| Formula | Symmetry | System | Theory | Remark | V/N [A^3/atom] |
|---|---|---|---|---|---|
| Sn₂LaKO₆ | Amm2, no. 38 | (010)-plane biaxial strain: -1% | PBE | - | 13.7 |
| AlMg | R3̄m, no. 166 | under uniaxial strain of -3% in the [11̄00] direction | PBE | - | 19.4 |
| Ga₇P₅As₂ | R3m, no. 160 | (101̄0)-plane biaxial strain: -1.5% | revPBE+D3 | - | 21.2 |
| ZrRu₂CaO₆ | R32, no. 155 | - | LDA | doubtful | 10.6 |